ωB97X-D3(BJ) predicts that the transition state of the gas-phase protolysis GaH(CH3)2 + H2 → GaH2(CH3) + CH4 (singlet path) has a Ga-C distance (breaking bond) of 2.19 Å, a Ga-C Mayer bond order (breaking bond) of 0.60, a H-H distance (breaking bond) of 1.07 Å, a H-H Mayer bond order (breaking bond) of 0.39, a Ga-H distance (forming bond) of 1.77 Å and a Ga-H Mayer bond order (forming bond) of 0.47.